| compound | space group | system | theory | remark | surface energy γ [J/m²] |
|---|---|---|---|---|---|
| Zn5S4Te | I-4m2 | (100) surface, 3.9 Å film | PBEsol | doubtful: the cells may differ in a second way, such as a distortion that only some of them made, so their differences needn't come from the stated change | 0.4 |
| wurtzite mercuric selenide(10-10) slab | P6_3mc | 11.3 Å film | PET-OMAD-S (machine-learned potential) | - | 0.2 |